First-principles data

Calculations on AuGeSb (P3m1) with SOGGA yield a computed bandgap energy of 0.00 eV.